Calculated properties

At the PBE+SOC level, cubic Ag1 Nb3 (Pm-3m) shows a density of electronic states g(E) within roughly 0.2 eV on either side of the Fermi level of 1.346 states/eV per atom and a Fermi-surface average of vF of 3.593 10⁵ m/s.